{"compound": "TaPt6Zn intermetallic", "space_group": "P4/mmm", "method": "DFT (r2SCAN)", "interband ε_2 at 0.5 eV": 13, "interband ε_2 at 0.75 eV": 22, "interband ε_2 at 1 eV": 39, "interband ε_2 at 1.25 eV": 41, "interband ε_2 at 1.5 eV": 41, "interband ε_2 at 2 eV": 29}
{"compound": "zirconium aluminum tin nitride (Zr4AlSnN2)", "space_group": "P-6m2", "method": "DFT (r2SCAN)", "DOS at the Fermi level (SOC included) [per eV per atom]": 0.38}
{"compound": "Na3Eu2(BO3)3", "space_group": "Amm2", "method": "DFT (r2SCAN)", "number of electrons in occupied 2p states per O atom": 4.9, "occupied O 2p band centre relative to the VBM [eV]": -2.63}
{"compound": "WNi8Ir2 intermetallic", "space_group": "P-1", "method": "DFT (r2SCAN)", "Ni–Ni nearest-neighbor distance [angstrom]": 2.49, "first-neighbor distance r(W–Ni) [angstrom]": 2.50, "first-neighbor distance r(Ni–Ir) [angstrom]": 2.52}
{"compound": "SrRuN3", "space_group": "P2/m", "system": "99Ru Mössbauer spectrum", "method": "DFT (r2SCAN)", "isomer shift (IS) at the Ru site relative to Ru metal [mm/s]": -0.06, "ruthenium nuclear quadrupole coupling e²Qq [mm/s]": -0.81, "EFG tensor eigenvalue V_zz for Ru [×10²¹ V/m²]": -10.5, "electric field gradient asymmetry η at the ruthenium nucleus": 0.67}
{"compound": "potassium cerium neptunium sulfide (K2CeNp2S6)", "space_group": "C2/m", "method": "r2SCAN+rVV10", "N_V (300 K) [per cm³]": 6.2e+20, "VB1–VB2 splitting in the spin channel of the VBM [eV]": 0.00, "energy separation between the spin-up and spin-down valence-band maxima [eV]": 1.72}
{"compound": "C12H15NO", "space_group": "P21", "method": "r2SCAN+rVV10", "second-order elastic constant C44 [GPa]": 7.1, "second-order elastic constant C55 [GPa]": 6.1, "second-order elastic constant C66 [GPa]": 5.4, "second-order elastic constant C15 [GPa]": -2.1, "second-order elastic constant C25 [GPa]": 0.8, "second-order elastic constant C35 [GPa]": 1.4}
{"compound": "TlCeSn2Br8", "space_group": "P2/m", "system": "119Sn Mössbauer spectrum", "method": "DFT (r2SCAN)", "tin isomer shift referenced to SnO2 or CaSnO3 [mm/s]": 4.20, "ΔE_Q(Sn) [mm/s]": 0.34, "EFG tensor eigenvalue V_zz for Sn [×10²¹ V/m²]": -3.95, "electric field gradient asymmetry η at the tin nucleus": 0.41}